When monoclinic ScInAlGaO$_6$ (Cm) is calculated with DFT-PBEsol, the mean distance from In to its 6 nearest neighbours is 2.170 Å and the mean distance from Sc to its 6 nearest neighbours is 2.125 Å.